Simulation summary

formula; case; theory; remark; ΔE_B(Hf 4f7/2) relative to the substrate line [eV]; initial-state component of the Hf 4f7/2 binding energy shift with respect to the substrate line [eV]; final-state term of ΔE_B(Hf 4f7/2) relative to the substrate peak [eV]
amorphous HfO2 with 6.7 OH groups/nm²; "surface Hf atom (bonded to 6 O, and to O of the adsorbate; 3.1 Å below the adsorbate-free surface's top heavy atom) beside the adsorbed product of the step O-HfCl3* + H2O → O-HfCl2(OH)* + HCl (earlier: HfCl4 binds at O-H and loses Cl as HCl), surface coverage 0.84 nm⁻²"; r2SCAN ΔSCF on r2SCAN+rVV10 geometries; "its lab check passed, but had no case like this; one small patch, and a learned potential made the glass; the product may have lower forms; less sure for a transition metal in a compound"; 0.61; 0.50; 0.11